Crystal; Space group; System; Method; Remark; Result
monoclinic magnesium zinc oxide (MgZn₃O₄); Cm; -; DFT-r2SCAN; -; reciprocal of the direction-averaged inverse hole effective mass 0.812 m0
HfZrTi2O8; P422; -; PBEsol+U; doubtful; reciprocal of the direction-averaged inverse hole effective mass 2.435 m0
monoclinic W₃MoS₄Te₄; Pm; -; rev-vdW-DF2; -; reciprocal of the direction-averaged inverse hole effective mass 1.212 m0
beta-GaS; P63/mmc; -; DFT (LDA); -; reciprocal of the direction-averaged inverse hole effective mass 0.350 m0
monoclinic Rb₂N₂O₃S₃; Pm; -; AM05; doubtful; reciprocal of the direction-averaged inverse hole effective mass 5.657 m0
Sc2AlInO6; R3; -; LAK; -; reciprocal of the direction-averaged inverse hole effective mass 1.696 m0
rhombohedral SnBiSbTe₄; R3m; -; PBE+rVV10L; doubtful: the gap is so narrow that the bands may be inverted; reciprocal of the direction-averaged inverse hole effective mass 0.075 m0
InGaSeTe; P3m1; -; PBE+D3(BJ); -; "reciprocal of the direction-averaged inverse hole effective mass 0.098 m0; isotropic shear modulus μ (Hill approximation) 16.72 GPa; Young's modulus (Voigt–Reuss–Hill average) 41.76 GPa; elastic stiffness c11 67.99 GPa; elastic stiffness c12 21.16 GPa"
SrPbHfTiO6; I-4; -; DFT-PBE; doubtful; reciprocal of the direction-averaged inverse hole effective mass 1.184 m0
monoclinic W₂MoS₃Se₃; Cm; free-standing 2D crystal, 1-layer; rev-vdW-DF2; -; reciprocal of the direction-averaged inverse hole effective mass 0.515 m0
monoclinic Sn₂GeSiO₈; C2/m; -; DFT-PBEsol; -; reciprocal of the direction-averaged inverse hole effective mass 1.702 m0
tetragonal yttrium orthotantalate (YTaO₄); I4̄m2; -; MS2; -; reciprocal of the direction-averaged inverse hole effective mass 2.916 m0
hexagonal Ga₂TeSe; P6₃mc; free-standing 2D crystal, 2-layer; DFT (LDA); -; reciprocal of the direction-averaged inverse hole effective mass 0.198 m0
monoclinic SbAsO₅; C2/c; -; DFT (LDA); doubtful; reciprocal of the direction-averaged inverse hole effective mass 2.322 m0
TiSn2S6; C2/m; sheet, 1 layer; DFT (LDA); -; reciprocal of the direction-averaged inverse hole effective mass 0.282 m0
CaMg3Se4; Pm-3m; -; DFT-PBEsol; -; "reciprocal of the direction-averaged inverse hole effective mass 0.320 m0; isotropic shear modulus μ (Hill approximation) 40.08 GPa; Young's modulus (Voigt–Reuss–Hill average) 98.58 GPa; highest zone-center phonon frequency of the computed cell 264.3 cm-1; mixing enthalpy with respect to Fm3̄m MgSe and Fm3̄m CaSe 47.86 meV per atom; Poisson's ratio ν_H in the Hill approximation 0.230"